Calculated properties

Calculations on SiH₂I₂ adsorbed on Si-terminated CoSi₂(111) precovered with 3.4 (EtCp) per nm² (1.49 nm² cell) with r²SCAN+rVV10//rev-vdW-DF2 (remark: the same calculation in rev-vdW-DF2 missed its lab check on clean surfaces; the layer has a lower arrangement that the search missed; the clean surface's cell may differ in width) yield an E_ads − E_ads(clean surface), positive if weaker of 0.03 eV.
Calculations on the reaction Ti-O + NH3 → Ti-NH2 + H-O of one molecule with one Ti-O bond in glassy TiSi₂O₆ (at one 1.93 Å bond picked as typical, with the attacked Ti bonded to 5 O, and the leaving O to 3 Ti at angles of 92° and 128° to the bond) with r²SCAN+rVV10 (remark: not checked against measurements; a learned potential made the glass; other bonds change too; the search is unsure in glasses with a metal) yield an initial-state energy (molecule next to the bond) referenced to the free gas and the bare glass of -1.25 eV.
With DFT (r2SCAN), we obtain for a Cd–O defect pair (CdIn–OP) in zinc-blende InP (No. 216) (charge 0, atom: Cd with 3 P at 2.54 Å and 1 O at 2.69 Å, part of the defect) (remark: HSE06 may give another structure) a QTAIM atomic charge of Cd in the ground state of 0.68 e.
With HSE06 on r²SCAN geometries, we obtain for a Ga atom (neighbours O at 1.88, 1.90, 1.95 and 2.18 Å; H at 1.68 Å; nearest metal In at 3.14 Å; 1.68 Å from the defect) at interstitial H (charge -1; as H on metal; nearest metals Ga at 1.7 Å, In at 1.9 Å, Ga at 3.0 Å, In at 3.2 Å and In at 3.4 Å) in indium gallium oxide (amorphous, 2 In per 1 Ga) (remark: such values missed their lab check; a learned potential made the glass; the structure isn't a minimum in HSE06; usually not the lowest form at this charge) a quadrupole interaction constant C_Q of the ⁷¹Ga nucleus of 28.0 MHz and an electric-field-gradient (EFG) asymmetry η of 0.79.
With r²SCAN-D4/SMD//B3LYP-D4 with no outer waters, we obtain for the substitution of C₃H₄N₂ for H₂O in aqueous [Mn(C₃H₄N₂)(H₂O)₅]²⁺ to form [Mn(C₃H₄N₂)₂(H₂O)₄]²⁺ (ligand, in any protonation state: imidazole) (remark: the same calculation in ωB97M-V/SMD missed its lab check; the method's mean absolute error on like measurements is 10.1 log units) a binding constant expressed as log10 K at 25 °C of 1.9.
With HSE06 on r²SCAN geometries, we obtain for an O atom (bonded to 2 In and 1 Ga; 3.02 Å from the defect) at an O vacancy holding two H (charge 0; as two H on metals; the missing O was bonded to 3 In and 1 Zn; nearest metals In at 2.2 Å, Zn at 2.2 Å, In at 2.3 Å, In at 2.5 Å and Ga at 3.2 Å) in amorphous InGaZnO_x (In/Ga/Zn molar ratio 4/1/1) (remark: such values missed their lab check; a learned potential made the glass) a ¹⁷O quadrupolar coupling constant C_Q of 4.65 MHz.
With DFT (r2SCAN), we obtain for an O–H defect pair (O(C)–Hᵢ) in 4H-SiC (on the quasi-cubic site of C, net spin 0 μB at charge +1 and 1 μB at charge 0, in a metastable form at charge +1) (remark: from an extrapolated curve; such barriers missed their lab check, and real ones can be far lower) an Eb,n (classical, CC diagram, q = +1 before capture) of 0.02 eV and an Eb (Marcus), electron capture, q = +1 of 0.03 eV.
With r²SCAN+rVV10, we obtain for a single O atom adsorbed on clean TaC(100) (remark: not checked against measurements) an energy of adsorption from the free atom (negative for stable adsorption) of -6.217 eV.
With RPBE//rev-vdW-DF2, we obtain for the elementary step Si₂H₆* → 2 SiH₃* on a NbSi₂(10-12) slab with Si termination and 3.9 N(CH₃)₂/nm² precoverage (1.53 nm² cell) (remark: the layer rearranges into a higher form than its reference, and a lower one may exist; an adsorbed state may be short-lived; an earlier saddle may be higher; the reactant is unbound in this method, so this means little) an activation energy from the adsorbed reactant of 0.46 eV.
With DFT (r2SCAN), we obtain for the As primary knock-on atom (PKA) in cubic AlAs (No. 216) (bonded to 4 Al, 144-atom cell at 0 K, kicked along [0.75 0.4 1], 54° from pointing at a bonded neighbour, on a line that passes 1.4 Å from the As atom 3.8 Å ahead, one trajectory after a recoil of 17.2 eV) (remark: not checked against measurements) a trajectory maximum of E_pot − E_pot(perfect crystal) of 14.28 eV.
Calculations on gaseous MoCl5(NHtBu) (name: (tert-butylamido)pentachloromolybdenum) with binary-encounter-Bethe (BEB) theory on G0W0 levels//ωB97X-D3(BJ) (remark: not checked against measurements) yield a total ionization cross section at an incident electron energy of 12 eV of 1.14 Å², a total ionization cross section at an incident electron energy of 15 eV of 5.49 Å², a total ionization cross section at an incident electron energy of 20 eV of 14.2 Å², a total ionization cross section at an incident electron energy of 30 eV of 25.9 Å², a total ionization cross section at an incident electron energy of 50 eV of 35.0 Å² and a total ionization cross section at an incident electron energy of 70 eV of 36.6 Å².
With optB86b-vdW on r²SCAN geometries, we obtain for vacancy-assisted La migration in cubic TiC (No. 225) (on Ti's site, paired with a vacancy of Ti) (remark: not checked against measurements; a lower path may be missing; activation energies built on it missed their lab check) a migration energy for three-dimensional diffusion of 5.13 eV.
Calculations on tetragonal (P42/nmc) Hf0.5Zr0.5O2 with Ce on 12.5% of the cation sites (clamped to the polar phase's (111) plane at 0% biaxial strain, in its own lowest orientation, one quasi-random Hf14Zr14Ce4O64 cell) with DFT (r2SCAN) (remark: not checked against measurements; the tetragonal cell is distorted, and is tetragonal only on average) yield a computed Eg (counting any defect levels) of 2.43 eV.
With rev-vdW-DF2, we obtain for RhCl(PF₃)₂ on the (111) surface of rhodium precovered with 5.1 oxygen atoms per nm² (1.57 nm² cell) a d_min(Rh_ads-Rh_surf) of 2.59 angstrom, a minimum adsorbate–surface Cl–Rh distance of 2.37 angstrom, an intramolecular Rh–Cl bond length of the adsorbed species of 2.51 angstrom, a longest Rh–P bond in the adsorbed species of 2.20 angstrom and an intramolecular F–P bond length of the adsorbed species of 1.57 angstrom.
With r²SCAN on r²SCAN+rVV10 geometries, we obtain for the reaction Mg-O + HF → Mg-F + H-O of one molecule with one Mg-O bond in glassy MgAl₂O₄ (at one 1.96 Å bond picked for a low transition state, with the attacked Mg bonded to 5 O, and the leaving O to 2 Al and 1 Mg at angles of 109° and 133° to the bond) (remark: barely checked against measurements; a learned potential made the glass; other bonds change too; probably about 0.2 eV too low, to judge by coupled cluster on molecules; the search is unsure in glasses with a metal; includes the molecule's move from another atom, where it may react more easily; the attacked bond doesn't fully break) an ETS − E(lowest state of the molecule beside the bond) of 0.26 eV.
With RPBE//r²SCAN+rVV10, we obtain for the (10-10) surface of GaN, capped with one NH₂ per top-layer Ga and one H per top-layer N, in which 2.0 NH₂ per nm² have been replaced by F (0.99 nm² cell) a vacuum potential energy step change from the unmodified surface, relative to the deep-slab potential of 0.60 eV.
With DFT (r2SCAN), we obtain for a Zr atom occupying a La lattice site (ZrLa) in rhombohedral LaAlO₃ (remark: this charge state isn't settled) a zirconium Bader net charge at a total defect charge of -1 of 1.96 e.
Calculations on a Si dangling bond back-bonded to three O atoms near the interface of SiO₂ on Si₀.₇₅Ge₀.₂₅(110) strained to Si (4.3 Å into the amorphous SiO2 from interface 2, total charge 0, reaction: Si-H + H′2 → Si-H′ + HH′) with r²SCAN+rVV10 + transition-state theory with a kT/h prefactor (remark: one path at one site in one model; the same calculation in HSE06 missed its lab check) yield a log10 of the ZPE-corrected forward rate constant in s⁻¹ at 125 °C of -19.0, a log10 of the ZPE-corrected forward rate constant in s⁻¹ at 400 °C of -5.7, a log10 of the backward rate constant in s⁻¹, including ZPE correction, at 125 °C of -17.8 and a log10 of the backward rate constant in s⁻¹, including ZPE correction, at 400 °C of -5.0.
Calculations on an O atom (neighbours Ga at 1.95 Å (which has 4 O), In at 2.15 Å (5 O), In at 2.17 Å (6 O), Zn at 2.28 Å (4 O); 2.02 Å from the defect) at an O vacancy holding one H (charge -1; as H on metal; the missing O was bonded to 1 In and 2 Zn; nearest metals Zn at 1.8 Å, Zn at 2.0 Å, In at 2.1 Å, In at 3.3 Å and Ga at 3.4 Å) in amorphous InGaZnO_x (In/Ga/Zn molar ratio 3/1/2) with HSE06 ΔSCF on r²SCAN geometries (remark: not checked against measurements; a learned potential made the glass; it may ionize in a larger cell; metals trap two of the electrons, and in HSE06 such forms are almost never as stable as charge +1; without the cell's charged background, about 0.2 eV higher per unit of positive charge) yield a XPS chemical shift ΔEb of the O 1s level relative to its mean in the defect-free film of -0.41 eV.
Calculations on the gas-phase oxidative addition NbHCp2 + SiH2Cl2 → NbH(SiH2Cl)Cp2Cl with r²SCAN-D4 on a saddle from the learned potential OrbMol-v2 (remark: not checked against measurements; DFT didn't confirm this saddle) yield a transition-state electronic energy relative to the separated reactants, triplet path of 118.3 kJ/mol.
Calculations on the elementary step CH₃NH(ad) → CH₃(ad) + NH(ad) on HfSi(210) terminated by Si atoms (axis order b < c < a) with rev-vdW-DF2 (remark: not checked against measurements) yield a ΔE_rxn (species adsorbed separately) of -0.77 eV.
With r²SCAN on HSE06 geometries, we obtain for Tc on Al's site in wurtzite AlN (P63mc) (charge -2, spin 2, about Cs symmetry, nucleus: N with 3 Al at 1.81 to 1.82 Å and 1 Tc at 2.28 Å, 2.28 Å from the atom with the most spin, mean of 2 alike) (remark: in a test radical the isotropic part was over 25% off the all-electron value) an a_iso(¹⁴N) of 5.00 MHz and a dipolar hyperfine coupling T of ¹⁴N (A∥ = A_iso + 2T) of -0.47 MHz.
With rev-vdW-DF2, we obtain for interstitial Cl in the subsurface of Si-terminated Mo₃Si(110) (1.5 Cl atoms/nm², most stable site 2.15 to 4.3 Å deep) a maximal displacement magnitude among host atoms of 0.99 angstrom and a host deformation energy of 4.12 eV.
With r²SCAN+rVV10, we obtain for the band of the bend of OH bonded to Si (the higher in wavenumber of 2 such; one mode per cell) at the reacting site after the step O-H* + O-Ru(C5H5)* → (O)2Ru* + CpH (earlier: RuCp2 binds at O-H and loses Cp as CpH) on SiO₂ (amorphous, surface OH: 4.1 nm⁻²) (1.5 nm² cell) (remark: not checked against measurements; one small patch, and a learned potential made the glass; the product may have lower forms) an IR band intensity per simulation cell (electric field along the surface normal) of 3.9 km/mol.